Formula	Space group	Functional	EFM − E_min (minimum over collinear and non-collinear orders) [meV per magnetic atom]
MnIrSi	Pnma, No. 62	LDA	46